Calculated properties

NbRhP [Pnma], Nb_Rh^0, supercell size: 24 atoms, reference: pure elements by TPSS (remark: doubtful: it includes the strain energy of another functional's geometry) → formation enthalpy 0.96 eV